## O vacancy near the interface of a-Al2O3 on ML MoS2, distance to interface 2 = 2.6 Å, in a-Al2O3, Al coordination number 3
HSE06+D3(BJ) results
remark: one site in one model; a nearby site is lower; a lower state of another sort isn't counted; not converged with the cell's size; a lower structure may be missing; this method missed its lab check
U_eff (q = +1): 0.31 eV

## gaseous IrCl2(OH), name: dichloro(hydroxo)iridium
G0W0@ωB97X-D3(BJ)//ωB97X-D3(BJ) results
remark: not checked against measurements; a ground state's spin is unsure
vertical ionization energy from occupied level 7 (counted from the HOMO, degenerate levels as one): 13.3 eV
vertical ionization energy from occupied level 8 (counted from the HOMO, degenerate levels as one): 14.5 eV
vertical ionization energy from occupied level 9 (counted from the HOMO, degenerate levels as one): 14.9 eV
vertical ionization energy from occupied level 10 (counted from the HOMO, degenerate levels as one): 15.1 eV
vertical ionization energy from occupied level 11 (counted from the HOMO, degenerate levels as one): 18.6 eV
vertical ionization energy from occupied level 12 (counted from the HOMO, degenerate levels as one): 25.3 eV

## bare (110)-oriented molybdenum surface, F atom (bonded to Ti, and to Mo of the surface; one of 3 alike) of intact adsorbed TiF4, areal coverage of 0.89 per square nanometer
PBEsol ΔSCF on r2SCAN+rVV10 geometries results
remark: its lab check passed, but had no case like this
F 1s binding energy (referenced to the Fermi level, calibrated to one measured line): 684.49 eV

## Si vacancy with added 4 H near the interface of pseudomorphic Si0.75Ge0.25 on Si(001), 3.4 Å from interface 1 on the Si side
HSE06 hybrid DFT results
remark: one site in one model; not checked against measurements
Eb relative to 4 isolated H atoms (Eb > 0 if bound), EF at the conduction band minimum of Si0.75Ge0.25: 11.44 eV

## Bi/NiAl(110) (single adatom, bare surface)
r2SCAN+rVV10 results
shortest distance to an Ni atom at the most stable adsorption site: 2.63 Å
height h at the preferred adsorption site, above the top atom of the clean surface: 2.03 Å
Bader charge at the most stable site: -0.23 e
abs(μ_spin) on the adatom (Hirshfeld, lowest site): 0.00 Bohr magnetons

## bare (0001) β-Si3N4, C atom (bonded to H, 2 C and Ru; one of 6 alike) of intact adsorbed Ru(EtCp)2, areal coverage of 0.67 per square nanometer
HSE06 ΔSCF on r2SCAN+rVV10 geometries results
remark: its lab check passed, but had no case like this; the surface is metastable, as it has a lower form; partly dissociated, with a bond stretched by over 18%
binding energy Eb of the carbon 1s level with respect to the vacuum level of the surface without adsorbates (calibrated to one measured line): 290.32 eV

## θ-Al2O3, vacancy-assisted diffusion of substitutional S on O sites, path: the lowest for long-range travel along one line, charge +2
r2SCAN meta-GGA results
remark: a rival form or path lies close; not checked against measurements
migration volume (positive if pressure raises the barrier): -4.3 Å^3
strain derivative of the migration barrier for biaxial strain in the (001) plane (tensile positive): 202 meV/%
change in migration barrier per unit tensile strain, uniaxial stress along [100]: 230 meV/%

## cubic Y2O3 (#206), (N_O–Al_Y) defect complex, charge 0, C1 symmetry, local vibrational mode: the 2nd highest of 2, mainly a stretch of O-Al
r2SCAN meta-GGA results
remark: its lab check passed, but had no case like this; may lie within the host's longitudinal optical band
harm. freq.: 638 1/cm